DFT results

With r2SCAN meta-GGA, we obtain for an O atom (bonded to 1 In, 1 Ga and 1 Zn; to 2 In, 1 Ga and 1 Zn without the defect; 2.68 Å from the defect) at interstitial H (charge -1; as a hydroxyl; nearest metals Ga at 2.5 Å, Zn at 2.5 Å, Ga at 2.9 Å, Zn at 2.9 Å and Zn at 3.2 Å) in a-InGaZnO4 (low density, 4.75 g/cc) (remark: not checked against measurements; a learned potential made the glass; metals trap two of the electrons, and in HSE06 such forms are almost never as stable as charge +1; includes a lasting rearrangement of the glass; without the cell's charged background, about 0.2 eV higher per unit of positive charge; with the core hole its sign may differ) an initial-state O 1s core-level shift (CLS) from the mean O binding energy in the defect-free film of -0.47 eV and an initial-state ΔBE(O 1s) vs. the same atom without the defect of -0.57 eV.
Calculations on an O atom (bonded to 1 In and 2 Ga; 3.34 Å from the defect) at an O vacancy holding one H (charge -1; as H on metal; the missing O was bonded to 2 In and 2 Ga; nearest metals Ga at 2.0 Å, In at 2.1 Å, In at 2.2 Å, Ga at 2.2 Å and In at 3.5 Å) in In-Ga-Zn oxide (amorphous, 3:2:1 metal atomic ratio) with r2SCAN meta-GGA (remark: not checked against measurements; a learned potential made the glass; metals trap two of the electrons, and in HSE06 such forms are almost never as stable as charge +1; without the cell's charged background, about 0.2 eV higher per unit of positive charge; with the core hole its sign may differ) yield an initial-state O 1s core-level shift (CLS) from the mean O binding energy in the defect-free film of -0.06 eV and an initial-state ΔBE(O 1s) vs. the same atom without the defect of 0.10 eV.
Calculations on an O atom (bonded to 4 In; 2.73 Å from the defect) at an O vacancy holding two H (charge 0; as two H on metals; the missing O was bonded to 3 In; nearest metals In at 2.0 Å, In at 2.2 Å, In at 2.5 Å, Zn at 2.6 Å and In at 3.6 Å) in In-Ga-Zn oxide (amorphous, 3:1:1 metal atomic ratio) with r2SCAN meta-GGA (remark: not checked against measurements; a learned potential made the glass; with the core hole its sign may differ) yield an initial-state O 1s core-level shift (CLS) from the mean O binding energy in the defect-free film of 0.00 eV and an initial-state ΔBE(O 1s) vs. the same atom without the defect of -0.09 eV.